Simulation summary

theta-aluminum(III) oxide (space group C2/m, No. 12), Vac(O)–Vac(Al) center, charge 0, spin 1/2, on the Al site with 4 O at a mean 1.77 Å and the O site with 3 Al at a mean 1.83 Å, about Cs symmetry, nucleus: Al with 4 O at 1.75 to 1.80 Å, 4.32 Å from the atom with the most spin, mean of 2 alike by DD-PBE0 on HSE06 geometries (remark: the isotropic part lacks core polarization) → isotropic ²⁷Al HFCC 0.56 MHz, axial part b of the aluminum-27 hyperfine interaction (A∥ = A_iso + 2b) 0.32 MHz
wurtzite aluminium nitride (space group P63mc, No. 186), point defect P(N), charge +1, spin 1/2, about C3v symmetry, nucleus: Al with 4 N at 1.86 to 1.92 Å, 4.79 Å from the atom with the most spin, mean of 3 alike by HSE06 (remark: the isotropic part lacks core polarization) → isotropic ²⁷Al HFCC 3.76 MHz, axial part b of the aluminum-27 hyperfine interaction (A∥ = A_iso + 2b) 1.43 MHz